DFT results

## MoS2 (moly disulfide), two-dimensional crystal, +0.8% equibiaxial in-plane strain
PBEsol results
remark: without LO-TO splitting
top zone-centre optical mode: 469 1/cm

## In4GaSb3As2 (Imm2)
PET-MAD-S 1.6 (machine-learned potential) results
remark: without LO-TO splitting
top zone-centre optical mode: 230 1/cm

## HfTaMo2 (P4/mmm)
PET-OMAD-S (machine-learned potential) results
remark: without LO-TO splitting
top zone-centre optical mode: 207 1/cm

## MgZn5Se3Te3 (P3m1), +1.12% shear strain between [11-20] and [0001]
CHGNet 0.3.0 (machine-learned potential) results
remark: without LO-TO splitting
top zone-centre optical mode: 249 1/cm